DFT results

| formula | space group | case | theory | remark | result |
|---|---|---|---|---|---|
| RbVN<sub>2</sub> | Fd-3m | neutral vanadium-site vacancy, 32-atom supercell | r2SCAN+D3(BJ) | - | net spin magnetic moment per cell 4.971 μ_B; largest local spin magnetic moment μ<sub>spin</sub> 0.449 μ_B |
| Ti2GaN | P63/mmc | Hg substituting for Ga, 1 in 8 | r2SCAN | - | a 3.009 Å; unit-cell parameter c 13.33 Å; average of the 12 shortest interatomic distances from the doping site 2.921 Å; relative variation of the volume per atom 1.313 % |
| Hf2CrIn | P4/mmm | (110) surface, 11.5 Å film | PET-OMat-S (machine-learned potential) | - | specific surface energy 1.69 J m-2 |
| SrZn<sub>2</sub>Al<sub>5</sub> (0 1 0) surface | Immm | 18.3 Å slab | HSE06 | - | density of states N(E) averaged over approximately E<sub>F</sub> ± 0.2 eV 0.280 states/eV per atom |
| PtCu<sub>8</sub> | I4/mmm | neutral C in an interstitial position, 27-atom supercell | TM | - | density of states N(E) averaged over approximately E<sub>F</sub> ± 0.4 eV 0.318 states/eV per atom |
| Y2CN2O2 | P-3m1 | (11-20) surface, 9.2 Å film | r2SCAN+rVV10 | - | ionization potential (IP) 4.75 eV |
| Sr<sub>2</sub>ScBiO<sub>6</sub> (0 1 0) surface | P2<sub>1</sub>/c | 5.8 Å slab | r2SCAN | - | conduction band minimum below the vacuum level 3.50 eV |
| NbCoAl | Amm2 | neutral Nb vacancy (next to 7 Al, 5 Co and 4 Nb), 36-atom cell, from the pure elements | HSE06 | doubtful: it includes the strain energy of another functional's geometry | formation energy E<sub>f</sub> 3.36 eV |
| Ta<sub>3</sub>Cr<sub>8</sub>Ga | P3m1 | Mo atom occupying a Cr lattice site (site 2 of 4), sublattice concentration 1/24 | WC | - | density of states N(E) averaged over approximately E<sub>F</sub> ± 0.4 eV 0.828 states/eV per atom |
| Cu<sub>4</sub>PdO<sub>8</sub> | F-43m | - | WC | doubtful: it includes the strain energy of another functional's geometry | heat of formation -0.21 eV/atom |
| Ti<sub>2</sub>Pt<sub>3</sub>S<sub>5</sub>Se<sub>5</sub> | P3m1 | neutral S-site vacancy (site 3 of 5), 45-atom supercell | r2SCAN | - | density of states N(E) averaged over approximately E<sub>F</sub> ± 0.4 eV 0.300 states/eV per atom |
| TeAsCl | P3m1 | sheet, 2 layers | LDA | doubtful | ionization potential (IP) 4.06 eV |
| FePd2Cu | I4/mmm | (100) surface, 9.7 Å film | PBEsol | - | computed band-gap energy 0.00 eV |
| Mg<sub>3</sub>Cd<sub>3</sub>Zn<sub>2</sub>Se<sub>8</sub> | P-4 | neutral Mg-site vacancy (site 2 of 2), 32-atom supercell | r2SCAN | - | average nearest-neighbor outward relaxation at the defect site -0.080 Å; max. displacement of host atoms 0.136 Å |
| Pd<sub>2</sub>Au<sub>5</sub>Ag<sub>2</sub> | C2/m | - | r2SCAN | - | a 9.045 Å; unit-cell parameter b 4.107 Å; unit-cell parameter c 8.590 Å; ρ 15.46 g cm⁻³; average nearest-neighbor distance 2.832 Å; β angle of the conventional unit cell 108.0 deg |
| Fe<sub>2</sub>AsPSe<sub>2</sub> | P2<sub>1</sub> | - | PBEsol | - | heat of formation -0.45 eV/atom |